DFT results

We ran r²SCAN on a neutral Ar interstitial in InGa3Al2N6 (P3m1) (36-atom cell) and found that its greatest distance moved by any host atom is 1.255 Å. We ran SevenNet-l3i5 (machine-learned potential) on Ag2CaGeSi (I4mm, tetragonal) and found that its G_H is 23.01 GPa, its E_Hill is 62.25 GPa, its C11 is 99.01 GPa, its C12 is 45.14 GPa, its C13 is 59.63 GPa and its C33 is 115.2 GPa. When Ag3AlCo2Cu2 (P4mm, tetragonal) is calculated with BEEF-vdW, the magnetic moment is 0.20 μB/atom. We ran HSE06 on the (11-20) surface of LiNbO2 (R3m) (10.1 Å film) and found that its conduction band minimum below the vacuum level is 2.37 eV. We ran GGA-PBEsol on L21 InPd2Tm and found that its density of states within about 0.4 eV of the Fermi energy is 2.082 states/eV per atom, its electron spin polarization in an energy window around E_F is -75.69 % and its largest on-site spin moment is 1.456 μB. We ran LDA on an ultrathin sheet of BrHIY (remark: doubtful) and found that its conduction band minimum below the vacuum level is 2.96 eV. When a neutral copper vacancy defect (Vac_Cu) in CuRh2Zr (Fm-3m, cubic) (32-atom simulation cell, with respect to the elemental phases) is calculated with HSE06 (remark: doubtful: it includes the strain energy of another functional's geometry), the E_f is 1.65 eV. When CdO4SiZn (P2/m, monoclinic) is calculated with vdW-DF, the calculated band-gap energy is 1.70 eV. When a (001)-oriented surface of O6Ti2V (Pnnm, orthorhombic) (12.4 Å slab) is calculated with r²SCAN, the conduction band minimum below the vacuum level is 3.92 eV. We ran r²SCAN+SOC on the (100) surface of Sn5Se5S (C2/m) (6.1 Å film) (remark: doubtful: it includes the strain energy of another functional's geometry) and found that its surface energy γ is 0.57 J/m². We ran HISS on a lutetium atom occupying an yttrium lattice site (Lu_Y) in CuMg3Si2Y3 (P-62m, hexagonal) (1 of 9 replaced) and found that its density of states within about 0.4 eV of the Fermi energy is 0.240 states/eV per atom. When Al2Ga2Li4Se3Te5 (P1, triclinic) is calculated with PBE0 (remark: doubtful: it includes the strain energy of another functional's geometry), the ΔE_mix vs. Pc Li2AlGaTe4 and Pc Li2AlGaSe4 is 8.703 meV per atom. We ran HISS on a chlorine atom occupying a carbon lattice site (Cl_C) in CHf2Mg (R3m, rhombohedral) (1 of 7 replaced) and found that its density of states within about 0.4 eV of the Fermi energy is 0.379 states/eV per atom. We ran r²SCAN on a silicon atom occupying a phosphorus lattice site (Si_P) (site 3 of 6) in AsGa4In3P6 (Imm2, orthorhombic) (1 of 12 replaced) and found that its a is 3.994 Å, its b lattice parameter is 4.002 Å, its unit-cell edge length c is 40.31 Å, its average distance from the impurity site to the 4 nearest atoms is 2.412 Å and its change in cell volume per atom is 0.644 %. When Ba4Hf2S12TiZr (I4mm, tetragonal) is calculated with evGW@r²SCAN, the calculated band-gap energy is 1.57 eV. When a neutral bismuth-on-tellurium antisite (Bi_Te) in Bi2S4Sr3Te2 (R-3m, rhombohedral) (33-atom simulation cell, with respect to the elemental phases) is calculated with rev-vdW-DF2 (remark: doubtful: it includes the strain energy of another functional's geometry), the E_f is 1.27 eV. We ran HISS on a (100)-oriented surface of Co3Ta (I4/mmm, tetragonal) (3.6 Å slab) (remark: doubtful) and found that its work function is 4.04 eV. When AuAg4In7 (Amm2) is calculated with HSE12s, the density of states within about 0.4 eV of the Fermi energy is 0.331 states/eV per atom. When TiAgIn (C2/m) is calculated with GGA-PBEsol, the longitudinal wave velocity of the polycrystalline aggregate is 4.418 km s⁻¹, the aggregate shear-wave velocity V_S is 2.238 km s⁻¹ and the elastic Debye temperature θ_D is 284.9 K. When L12 AuCu3 (Pm-3m, cubic) is calculated with GGA-PBEsol, the calculated band-gap energy is 0.00 eV. When it is measured, the band gap is 0 eV (a metal, no gap). When a boron atom occupying a carbon lattice site (B_C) in rock-salt CZr (Fm-3m, cubic) (1 of 16 replaced) is calculated with LDA (remark: doubtful: it includes the strain energy of another functional's geometry), the substitution energy E_sub is 1.02 eV. We ran r²SCAN on a (010)-oriented surface of Al2MnO8W (Cmmm, orthorhombic) (9.7 Å slab) and found that its ⟨d_NN⟩ is 1.856 Å, its vertical distance between the film's topmost and bottommost nuclei is 8.963 Å and its shortest nearest-neighbor distance is 1.795 Å. When a neutral sulfur vacancy defect (Vac_S) (site 3 of 3) in BeCrS7Y3 (P6_3, hexagonal) (24-atom simulation cell, with respect to the elemental phases) is calculated with GGA-PBEsol (remark: not the ground state; doubtful), the E_f is 2.97 eV. When Al2Ti (Cmmm, orthorhombic) is calculated with PBEsol+SOC, the density of states within about 0.4 eV of the Fermi energy is 0.486 states/eV per atom. We ran r²SCAN on a neutral magnesium vacancy defect (Vac_Mg) in AlAu5Mg (P4/mmm, tetragonal) (28-atom supercell) and found that its average displacement of first-nearest-neighbor atoms away from the defect site is -0.028 Å and its greatest distance moved by any host atom is 0.032 Å. When a silicon atom occupying an arsenic lattice site (Si_As) (6-fold site) in a sheet of As2Se3 (6.25% Si-doped) is calculated with HSE06, the ionization potential is 4.41 eV. When a (100)-oriented surface of NbW8 (I4/mmm, tetragonal) (14.3 Å slab) is calculated with r²SCAN, the calculated band-gap energy is 0.00 eV. We ran MS-B86bl on the (11-20) surface of Mg4PtPdGe2 (P-6m2) (6.6 Å film) and found that its calculated band-gap energy is 0.00 eV. We ran r²SCAN+rVV10 on the (101) surface of Hf4ZrCo5 (P4/mmm) (9.2 Å film) and found that its magnetic moment is 0.44 μB/atom. When Bi substituting for Zr in ZrTiSe4 (P2/m) (1 in 4) is calculated with HSE06+D3(BJ), the density of states within about 0.4 eV of the Fermi energy is 0.221 states/eV per atom. We ran r²SCAN+SOC on W2S3Te (C2/m) and found that its directionally averaged hole effective mass (harmonic mean) is 0.769 m₀. We ran Stillinger-Weber (force field) on a (010)-oriented surface of CdHgTe5Zn3 (Cm, monoclinic) (8.8 Å slab) and found that its surface energy γ is 0.62 J/m².